Q: What does G0W0 from r2SCAN give for T2-molybdenum borosilicide?
A: The G0W0 electron lifetime at 2 eV is 5.9 fs, the inelastic mean free path (IMFP) of 2 eV electrons from G₀W₀ is 1.4 nm, the inelastic mean free path (IMFP) of 5 eV electrons from G₀W₀ is 0.6 nm, the τ_h at 2 eV (G₀W₀) is 10.9 fs and the G0W0 hole inelastic mean free path at 2 eV is 2.9 nm.

Q: What does r2SCAN+rVV10 give for CuIn3Sb2Te2 (space group P-4m2)?
A: The shear modulus G is 22 GPa and the Young's modulus is 56 GPa.

Q: What does r2SCAN meta-GGA give for Cu3Ga (space group P63/mmc)?
A: The total magnetic moment per atom is 0.00 μ_B/atom.

Q: What does r2SCAN+rVV10 give for the (131) surface of Ac3SnSe2 (space group C2/c)?
A: The γ_surf is 0.68 J m⁻².

Task: estimate the r2SCAN+rVV10 result for Zr7N8 (space group P-1).
Answer: average volume per atom 12.6 Å³ per atom

Q: What does Boltzmann equation in r2SCAN give for MgCdTe2 (space group P-4m2)?
A: The wave-like tunneling fraction of the lattice thermal conductivity at 300 K from the Boltzmann transport equation with r2SCAN is 0.70 %, the ratio of maximum to minimum directional lattice thermal conductivity at 300 K from the Boltzmann transport equation with the r2SCAN functional is 1.17, the lattice thermal conductivity along the least conductive direction at 300 K (r2SCAN) is 5.36 W/(m·K), the ⟨Γ/ω⟩ (phonon BTE, r2SCAN, 300 K) is 1.17 % and the r2SCAN BTE lattice thermal conductivity at 300 K, averaged over x, y and z is 5.96 W/(m·K).

Q: What does r2SCAN meta-GGA give for V6AlGe (space group Pm-3)?
A: The ρ is 6.24 g/cm³, the energy above the convex hull of competing phases is 53 meV/atom, the cohesive energy is 4.72 eV atom⁻¹ and the D(E_F) is 1.09 per eV per atom.

Q: What does r2SCAN meta-GGA give for La2Cu2Sn (space group Cmmm)?
A: The average volume per atom is 24.3 Å³ per atom.

Task: estimate the HSE06 hybrid DFT result for Ca11Fe2N10 (space group Cm).
Answer: cutoff MFP giving half of the total lattice thermal conductivity at 300 K by the BTE with the HSE06 hybrid functional 15.9 nm and fraction of the scattering of heat-carrying phonons arising from four-phonon (4ph) processes in an HSE06 Boltzmann transport calculation at 300 K 6.3 %

Q: What does Boltzmann equation in the hybrid HSE06 give for MgBeSi2P4 (space group I-4)?
A: The relative weight of the Wigner coherence term in κ_lat at 300 K (BTE with the HSE06 hybrid functional) is 0.23 %, the κ_L,max/κ_L,min (HSE06, 300 K) is 1.03, the smallest principal value of the lattice thermal conductivity tensor at 300 K (HSE06) is 37.58 W/(m·K), the mean relative phonon linewidth at 300 K (HSE06) is 0.4 % and the HSE06-BTE ⟨κ_l⟩ at 300 K is 37.96 W/(m·K).

Task: estimate the r2SCAN+rVV10 result for the (102) face of CsNO3 (cesium nitrate) (space group Pmmn).
Answer: γ_surf 0.29 J m⁻²

Q: What does r2SCAN meta-GGA give for HfZr2C2 (space group C2/c)?
A: The ΔH_f is -0.85 eV atom⁻¹.

Q: What does r2SCAN+DMFT at 600 K with a fixed double counting, paramagnetic, from the conductivity under 0.5 eV give for LaFeRhGe2 (space group I-4m2)?
A: The DMFT plasma energy from the partial conductivity sum rule with a cutoff of 0.5 eV is 3.60 eV.

Task: estimate the r2SCAN+rVV10 result for AgIn3P2Te2 (space group P-4m2).
Answer: LTC in the direction of easiest heat flow at 300 K from the phonon Boltzmann equation at the r2SCAN level 2.53 W/(m·K)

Q: What does r2SCAN+rVV10 give for tolovkite (IrSbS)?
A: The shear modulus G is 99 GPa and the Young's modulus is 246 GPa.

Q: What does r2SCAN meta-GGA give for BaGdO2 (space group R-3m)?
A: The average volume per atom is 17.4 Å³ per atom.

Q: What does r2SCAN+rVV10 give for K2Li2Te5 (space group Cmcm)?
A: The average volume per atom is 31.5 Å³ per atom.

Q: What does linear response in r2SCAN give for NaScRh2 (space group Fm-3m) (spin-orbit: if heavy)?
A: The EPC constant λ (r2SCAN, SOC-corrected where applicable) is 0.18.

Q: What does r2SCAN meta-GGA give for the (10-14) face of Fe8Al3 (space group R-3m)?
A: The γ_surf is 2.20 J m⁻².

Q: What does r2SCAN+rVV10 give for B2 YRh?
A: The total magnetic moment per atom is 0.00 μ_B/atom.

Q: What does r2SCAN+rVV10 give for the (100) face of GeSbS (space group C2/m)?
A: The VBM depth below vacuum is 4.91 eV.

Q: What does derived from AMSET without the carriers' screening of phonons (r2SCAN's bands fitted to HSE06's, with spin-orbit coupling), and from the phonons' Boltzmann equation (r2SCAN+U) give for wolframite-type magnesium tungsten oxide (space group P2/c)?
A: The peak n-type ZT at 900 K with the lattice thermal conductivity scaled from 300 K is 0.054.

Q: What does r2SCAN+U give for Ni2Co(PO4)2 (space group P21)?
A: The MFP above which phonons contribute half of κ_L at 300 K from the Boltzmann transport equation with r²SCAN+U is 39.6 nm, the 4-phonon to total scattering rate ratio τ_4ph⁻¹/τ_tot⁻¹ for heat-carrying modes (phonon BTE, r2SCAN+U, 300 K) is 4.6 % and the r2SCAN+U isotope effect P = κ_pure/κ_nat − 1 on the lattice thermal conductivity at 300 K is 0.47 %.

Q: What does HSE06 hybrid DFT give for Ca2CdP2 (space group Cmc21)?
A: The ΔH_f is -1.01 eV atom⁻¹.

Q: What does r2SCAN, for the best-conducting or the mean polarisation give for Cu4MnTe4 (space group I-42m)?
A: The first plasmon energy E_p (best-conducting or mean polarisation) is 1.53 eV.

Q: What does r2SCANh give for SrCdB2O5 (space group C2/c)?
A: The theoretical min. direct gap is 4.91 eV, the ρ is 4.71 g/cm³ and the energy above the convex hull of competing phases is -9 meV/atom.

Q: What does HSE06 hybrid DFT give for CaZnSeS (space group P3m1)?
A: The theoretical min. direct gap is 2.65 eV and the bandgap calculated with spin–orbit coupling (SOC) is 2.52 eV.

Task: estimate the r2SCAN meta-GGA result for C15 ScIr2.
Answer: total magnetic moment per atom 0.00 μ_B/atom

Q: What does r2SCAN meta-GGA give for AgAlTe2 (silver aluminium telluride) (space group I-42d) (temperature: 300)?
A: The c-axis lattice thermal conductivity at 300 K from the Boltzmann transport equation with r2SCAN is 1.59 W/(m·K).

Task: estimate the r2SCAN meta-GGA result for the (101) face of NaTaS5 (space group P21/c).
Answer: γ_surf 0.18 J m⁻²

Q: What does derived from AMSET without the carriers' screening of phonons (r2SCAN's bands fitted to HSE06's, with spin-orbit coupling), and from the phonons' Boltzmann equation (r2SCAN) give for hawleyite (cadmium sulphide)?
A: The peak n-type ZT at 900 K with the lattice thermal conductivity scaled from 300 K is 0.104.

Task: estimate the HSE06 hybrid DFT result for CuCd2GaTe4 (space group I-4).
Answer: theoretical energy band gap 1.31 eV